Calculations on InAsSe (No. 11) with HSE06 yield a calculated energy band gap of 0.00 eV.
With rev-vdW-DF2, we obtain for Al2ScCON (No. 156) a calculated energy band gap of 2.33 eV.